Simulation summary

compound	space group	theory	remark	result
CsKZn2P2	P-3m1	PBEsol	doubtful	static dielectric constant 12.7
Fe4Si3Ti	P4/mmm, #123	HSE06	-	bulk modulus 278 GPa